compound & system & functional & remark & bond-averaged ICOHP before surface treatment for the retained back bonds to magnesium of a raised surface oxygen atom binding 1 added H [eV] & mean ICOHP per surviving O–Mg back bond on the modified surface (lifted surface O bonded to 1 of the added H atoms) [eV] \\
\hline
initially clean MgO(100) with 11.4 adsorbed HBr molecules per nm² & surface area of 1.41 nm² per cell & r2SCAN+rVV10 & a rebuilt layer, which a real surface needn't reach; from a provisional projection & -1.41 & -1.33 \\